Computed values

compound  symmetry  system  method  result
LaYO2(O2)  Cm  N on O's site  the study of a defect (r2SCAN, along one configuration coordinate)  defect Huang-Rhys factor S 16.9; room-temperature linewidth of the acceptor emission band 0.71 eV
beryllium selenide (BeSe)  P6_3mc, No. 186  point defect As_Se  the study of a defect (r2SCAN+rVV10, along one configuration coordinate)  defect Huang-Rhys factor S 7.4; room-temperature linewidth of the acceptor emission band 0.42 eV
As2O3  P21  Ge on As's site  the study of a defect (r2SCAN+rVV10, along one configuration coordinate)  defect Huang-Rhys factor S 15.5; room-temperature linewidth of the acceptor emission band 0.67 eV
ZnBeS2  Pmc21  P on S's site  the study of a defect (r2SCAN, along one configuration coordinate)  defect Huang-Rhys factor S 8.1; room-temperature linewidth of the acceptor emission band 0.37 eV
KSr4P2I3  Immm, No. 71  point defect Te_I  the study of a defect (r2SCAN, along one configuration coordinate)  defect Huang-Rhys factor S 21.2